Computed values

- antifluorite rubidium sulphide, (001)-plane biaxial strain: +1.6%: MS2 electron effective mass m* 0.37 m₀
- MgGeO2 (R-3m): PBEsol elastic tensor component C13 97.12 GPa, elastic tensor component C33 278.8 GPa, elastic tensor component C44 54.62 GPa, νH 0.300, longitudinal acoustic velocity (polycrystalline average) 6.842 km s⁻¹, vt (polycrystal) 3.660 km s⁻¹